Calculated properties

rhombohedral In₃Ga₄As₃Sb₄ (R3m, rhombohedral), [0001] axis strained uniaxially by +1.5% by DFT (PBE) => average volume per atom 30.2 A^3/atom
TaMoSe2Te2 (P3m1) by r2SCAN+D3(BJ) => formation energy per atom -0.56 eV/atom